compound & space group & functional & result \\
\hline
CdPuCl6 & C2/m & HSE06 hybrid DFT & calculated least direct gap 2.61 eV \\
CoGa$_3$Nb$_2$ & P6$_3$/mmc, hexagonal & r2SCAN meta-GGA & field gradient Vzz (Nb) -1.49 ×10²¹ V/m²; field gradient's asymmetry (Nb) 0.00; quadrupole coupling size (Nb) 11.5 MHz; highest NQR line (Nb) 1.92 MHz; field gradient Vzz (Co) -1.89 ×10²¹ V/m²; field gradient's asymmetry (Co) 0.00 \\
InSTeY & R3m, rhombohedral & HSE06 hybrid DFT & calculated least direct gap 2.35 eV; calculated band gap with spin-orbit coupling 1.23 eV; calculated least direct gap with spin-orbit coupling 2.28 eV \\
IrLi$_2$Si$_3$ & P6$_3$/mmc, hexagonal & r2SCAN meta-GGA & mean Bader basin volume (Li) 3.4 Å³; mean Bader basin volume (Ir) 26.3 Å³; mean Bader basin volume (Si) 17.2 Å³ \\